First-principles data

Compound & System & Theory & Remark & Initial-state Ga 1s binding-energy shift (relative to its element's mean in the defect-free film) [eV] & Initial-state Ga 1s binding-energy shift (relative to the same atom without the defect) [eV] \\
\hline
InGaZnO4 (amorphous, quench rate = 270 K/ps) & Ga atom (bonded to 4 O; to 5 O without the defect; 2.36 Å from the defect) at an O vacancy (charge 0; the missing O was bonded to 2 In and 1 Ga; nearest metals In at 1.7 Å, In at 2.1 Å, Ga at 2.4 Å, Ga at 3.1 Å and Ga at 3.4 Å) & r2SCAN & not checked against measurements; a learned potential made the glass; the structure isn't a minimum in HSE06; with the core hole its sign may differ & 0.52 & 0.45 \\